Simulation summary

* TbNi2B2C (I4/mmm): PET-OMat-S (machine-learned potential) formation energy -0.5 eV/atom
* TaW2 (I4/mmm): AM05 (remark: doubtful: it includes the strain energy of another functional's geometry) formation energy -0.1 eV/atom
* MgZn4S5 (I-4): PET-MAD-S 1.6 (machine-learned potential) formation energy -1.1 eV/atom
* In2ClBr (P4/mmm): LDA formation energy -0.9 eV/atom
* Pt3CoGeSi3 (Pm, no. 6): PET-OMat-S (machine-learned potential) formation energy -0.6 eV/atom
* Co3NiSi8 (C2/m, no. 12): LDA (remark: doubtful: it includes the strain energy of another functional's geometry) formation energy -0.6 eV/atom
* magnesium orthostannate (Mg2SnO4) (P-3m1, no. 164): MACE-MPA-0 (machine-learned potential) formation energy -2.2 eV/atom
* ordered Hf0.75Zr0.25O2 (Cmmm, no. 65): PW91 (remark: doubtful: it includes the strain energy of another functional's geometry) formation energy -3.6 eV/atom